First-principles data

## NW [P3m1, No. 156], C on the N site, +1.2% (0001) epitaxial strain, dopant fraction 1/18
optB86b-vdW results
remark: doubtful: it includes the strain energy of another functional's geometry
substitution energy: -0.4 eV

## Sn2GeSiO8 [Cmmm], In substituting for Ge, 1 in 4
SevenNet-l3i5 (machine-learned potential) results
substitution energy: 0.8 eV

## NbSi6TaW [P2, No. 3], In on the Si site (next to 1 Nb, 9 Si, 1 Ta and 3 W), site fraction 1/24
r2SCAN results
remark: doubtful: it includes the strain energy of another functional's geometry
substitution energy: 1.8 eV

## PtPdGeSi [Pm], Ir substituting for Pt (site 2 of 2), 1 in 8
PET-OMat-S (machine-learned potential) results
substitution energy: 0.0 eV

## CSi7 [Pmm2, No. 25], In on the C site, site fraction 1/4
r2SCAN+SOC results
substitution energy: 0.2 eV

## MgO6Si2Zn [R3, No. 146], Sb on the Si site (site 1 of 2), site fraction 1/8
r2SCAN results
substitution energy: 7.1 eV

## Cd3SSe2 [P-3m1, No. 164], Al on the Cd site (next to 6 Se), site fraction 1/12
PBE+D3(BJ) results
substitution energy: -0.7 eV

## w-AsB, Sn on the As site, -2% (0001) epitaxial strain, dopant fraction 1/18
PBE results
substitution energy: 2.2 eV

## fcc Rh, substitutional Pt atom, site fraction 1/27
LDA results
remark: doubtful: it includes the strain energy of another functional's geometry
substitution energy: -0.1 eV

## AlSb [P3m1, No. 156], Ti on the Al site, site fraction 1/18
PBEsol results
remark: doubtful
substitution energy: 1.2 eV

## α-N4Si3 [P31c, No. 159], S on the N site (site 4 of 4), site fraction 1/16
MS2 results
remark: doubtful: it includes the strain energy of another functional's geometry
substitution energy: 5.1 eV

## Ge [P-3m1, No. 164], substitutional Al atom, site fraction 1/36
PBE results
remark: doubtful: it includes the strain energy of another functional's geometry
substitution energy: 0.2 eV

## AsNbO5 [P4/nmm, No. 129], Ge on the As site, site fraction 1/4
LDA results
remark: doubtful: it includes the strain energy of another functional's geometry
substitution energy: 0.1 eV

## Hf2N3Zr2 [R3m, No. 160], O on the N site (next to 6 Hf), site fraction 1/12
PBEsol results
substitution energy: -1.3 eV

## Ge7Si5 [P3m1, No. 156], B on the Si site (site 1 of 5), site fraction 1/15
PBEsol results
remark: doubtful
substitution energy: 0.7 eV

## N2VW [Pmm2, No. 25], Sb on the W site, site fraction 1/8
PET-OMat-S (machine-learned potential) results
substitution energy: 4.7 eV

## ordered Ge1.5Si1.5N4 [Cc, No. 9], vanadium on the Ge site (site 2 of 3), site fraction 1/6
PET-OMat-S (machine-learned potential) results
substitution energy: -0.8 eV

## Ge3Si2Sn [P3m1, No. 156], Ta on the Sn site, site fraction 1/4
PBE results
substitution energy: 2.2 eV

## AlGaLaO6Y [R3, No. 146], Zn on the Al site, site fraction 1/4
SevenNet-l3i5 (machine-learned potential) results
substitution energy: 5.5 eV

## ordered SnS1.5Se0.5 [P3m1, No. 156], Ga on the Sn site (site 4 of 4), site fraction 1/12
SevenNet-0+D3(BJ) (machine-learned potential) results
substitution energy: 0.3 eV

## A15 Nb3Sn, In on the Sn site, site fraction 1/8
PET-MAD-S 1.6 (machine-learned potential) results
substitution energy: 0.7 eV

## Si2Sn [I-4m2, No. 119], In on the Sn site, site fraction 1/10
PBE results
remark: doubtful: it includes the strain energy of another functional's geometry
substitution energy: 0.6 eV

## ordered Mg0.5Cd0.5S [P3m1, No. 156], Se on the S site (next to 1 Cd and 3 Mg), site fraction 1/18
PBEsol results
substitution energy: 0.3 eV

## orthorhombic B2Os, Mo on the Os site, site fraction 1/8
PBEsol results
substitution energy: -0.9 eV

## Al2Ga2O8Si [Cm, No. 8], Hg on the Al site (6-fold site), site fraction 1/4
LAK results
remark: doubtful: it includes the strain energy of another functional's geometry
substitution energy: 9.7 eV

## BInP2 [P-4m2, No. 115], Sn on the In site, site fraction 1/8
revPBE+D3(BJ) results
remark: doubtful: it includes the strain energy of another functional's geometry
substitution energy: 0.8 eV

## Al3N4Y [P3m1, No. 156], S on the N site (site 2 of 4), site fraction 1/16
PBE results
substitution energy: 2.2 eV

## MoReS3Te [P3m1, No. 156], Sb on the Te site, site fraction 1/4
PBE+D3(BJ) results
substitution energy: -0.2 eV

## HfZrO4 [Cmmm], In substituting for Zr, 1 in 4
PBE results
remark: doubtful: it includes the strain energy of another functional's geometry
substitution energy: 7.5 eV

## Co3Sn2S2 [R-3m], Bi substituting for Sn (6-fold site), 1 in 8
PBE results
substitution energy: 0.8 eV

## BaH2 [Pnma], Sr substituting for Ba, 1 in 8
rev-vdW-DF2 results
substitution energy: 0.0 eV

## ordered Sn0.25Ge0.75 [P63mc, No. 186], In on the Ge site (next to 3 Ge and 1 Sn), site fraction 1/24
PET-OMat-S (machine-learned potential) results
substitution energy: 0.3 eV